{"compound": "Mg2Ga2N", "space_group": "#164", "method": "r2SCAN+rVV10", "width of the hyperbolic energy window [eV]": 1.03, "C*ab": 2, "CIE L*": 86, "CIELAB a*": -2, "CIE b*": 0.00, "smallest principal plasma frequency ħω_p [eV]": 3.07}
{"compound": "MgZnGe", "space_group": "P4/nmm", "method": "DFT-r2SCAN", "width of the hyperbolic energy window [eV]": 0.00, "C*ab": 11, "CIE L*": 79, "CIELAB a*": -1, "CIE b*": -11, "smallest principal plasma frequency ħω_p [eV]": 3.24}
{"compound": "Mg6PdAl2", "space_group": "#189", "method": "DFT-r2SCAN", "width of the hyperbolic energy window [eV]": 0.00, "C*ab": 1, "CIE L*": 92, "CIELAB a*": 0.00, "CIE b*": -1, "smallest principal plasma frequency ħω_p [eV]": 4.70}
{"compound": "pyrite-type RhO2", "method": "DFT-r2SCAN", "width of the hyperbolic energy window [eV]": 0.00, "C*ab": 4, "CIE L*": 59, "CIELAB a*": 0.00, "CIE b*": -4, "smallest principal plasma frequency ħω_p [eV]": 2.42}
{"compound": "LiGe", "space_group": "I41/a", "method": "DFT-r2SCAN", "width of the hyperbolic energy window [eV]": 0.00, "C*ab": 2, "CIE L*": 77, "CIELAB a*": -1, "CIE b*": 2, "flat-surface solar absorptance [%]": 49}
{"compound": "Ca2MgTl3", "space_group": "P4/mmm", "method": "DFT-r2SCAN", "width of the hyperbolic energy window [eV]": 0.00, "C*ab": 21, "CIE L*": 86, "CIELAB a*": 3, "CIE b*": 21, "smallest principal plasma frequency ħω_p [eV]": 5.88}
{"compound": "AuBe", "space_group": "P213", "method": "DFT-r2SCAN", "width of the hyperbolic energy window [eV]": 0.00, "C*ab": 13, "CIE L*": 83, "CIELAB a*": 3, "CIE b*": 12, "smallest principal plasma frequency ħω_p [eV]": 5.30}
{"compound": "Mg9Pd2Pb", "space_group": "#123", "method": "DFT-r2SCAN", "width of the hyperbolic energy window [eV]": 0.00, "C*ab": 1, "CIE L*": 91, "CIELAB a*": -1, "CIE b*": 1, "smallest principal plasma frequency ħω_p [eV]": 5.65}
{"compound": "Li2AlGe", "space_group": "#225", "method": "DFT-r2SCAN", "width of the hyperbolic energy window [eV]": 0.00, "C*ab": 2, "CIE L*": 91, "CIELAB a*": -2, "CIE b*": 1, "smallest principal plasma frequency ħω_p [eV]": 7.43}
{"compound": "In4TaMoS4", "space_group": "P-6m2", "method": "DFT-r2SCAN", "width of the hyperbolic energy window [eV]": 0.23, "C*ab": 12, "CIE L*": 79, "CIELAB a*": 6, "CIE b*": 10, "smallest principal plasma frequency ħω_p [eV]": 1.47}
{"compound": "SrSbSeF", "space_group": "#12", "method": "DFT-r2SCAN", "width of the hyperbolic energy window [eV]": 1.01, "C*ab": 21, "CIE L*": 68, "CIELAB a*": 18, "CIE b*": 10, "flat-surface solar absorptance [%]": 50}
{"compound": "Mg2Pd", "space_group": "#139", "method": "DFT-r2SCAN", "width of the hyperbolic energy window [eV]": 0.00, "C*ab": 10, "CIE L*": 79, "CIELAB a*": 10, "CIE b*": -2, "smallest principal plasma frequency ħω_p [eV]": 6.72}